Calculated properties

crystal  symmetry  theory  remark  result
KYS2  R-3m  HSE06@PBE  -  calculated lowest direct band-gap energy E_dir 4.120 eV
Mg5Cd  P-62m  LAK  doubtful: it includes the strain energy of another functional's geometry  mixing energy relative to Cd and Mg in the P63/mmc structure -32.70 meV atom⁻¹